DFT results

| crystal | symmetry | functional | 6d orbital population per Ac atom (occupied states) | occupied Ac 6d band centre relative to the VBM [eV] | 5f orbital population per Ac atom (occupied states) | occupied Ac 5f band centre relative to the VBM [eV] | 3d orbital population per Ti atom (occupied states) | occupied Ti 3d band centre relative to the VBM [eV] |
|---|---|---|---|---|---|---|---|---|
| Ac₂TiN₃H | Immm, orthorhombic | DFT (r2SCAN) | 1.4 | -2.49 | 0.4 | -2.21 | 2.3 | -2.81 |